compound  symmetry  method  remark  magnetic moment [Bohr magnetons per atom]
Ho$_3$BiS$_6$  Ia-3, #206  DFT-r2SCAN  4f moments left out  0.0
Co2CrGe  Fm-3m  DFT-r2SCAN  -  1.0
LiHf$_4$Cu$_2$Si$_4$P$_2$Se$_2$Cl  I4/mmm, #139  r2SCAN+rVV10  -  0.0
HfSnO$_4$  Cmmm, #65  DFT-r2SCAN  -  0.0
AuGa3As2Te2  P-4m2  DFT-r2SCAN  -  0.0
Co$_{31}$Pt$_9$Cu$_6$Ge$_2$  P3m1, #156  DFT-r2SCAN  the magnetic order is undecided  1.3
Cs2Cd2O3  C2/m  DFT-r2SCAN  -  0.0
V$_{15}$TlS$_2$  I4/mmm, #139  DFT-r2SCAN  the magnetic order is undecided  0.0
MgGa2Te4  R3  DFT-r2SCAN  -  0.0
RuTeSe  P2$_1$3, #198  r2SCAN+rVV10  -  0.0
Hf$_3$VC$_4$  C2/m, #12  DFT-r2SCAN  -  0.0
TiAl$_{12}$  P6$_3$/m, #176  DFT-r2SCAN  the magnetic order is undecided  0.0